Calculated properties

Within r2SCAN (VASP, unrelaxed), the Al_Si defect with 2 Ti and 3 Si in its coordination shell at site 5 in plane 1 of the Si/a-Ti0.50Si0.50 junction (wide sample 9) is found to have an energy change on segregation from the bulk of -1.05 eV and a ΔSBH for electrons of 0.071 eV.
Within r2SCAN (VASP, unrelaxed, k points: 2), Ga substituting for Si in plane 3 (site 2, 4 Si neighbors) at the a-Ti0.50Si0.50/Si interface, sample 1 is found to have an energy change on segregation from the bulk of -0.52 eV and a ΔSBH for electrons of 0.420 eV.
B substituting for Si in plane 3 (site 4, 4 Si neighbors) at the a-Ti0.50Si0.50/Si interface, sample 14 was studied in r2SCAN (our DFT code, on VASP's structure, k points: 4), where its energy change on segregation from the bulk equals -0.52 eV and its ΔSBH for electrons equals 0.300 eV.
Si-site P at the junction of amorphous Ti0.50(Si,Ge)0.50 with Si0.5Ge0.5 (wide sample no. 3, plane 5, site no. 3, local environment: 1 Ge, 3 Si) was studied in r2SCAN (VASP, relaxed), where its energy change on segregation from the bulk equals -0.69 eV, its ΔSBH for electrons equals -0.390 eV and its dopant-induced volume change ΔV equals -0.134 Å^3.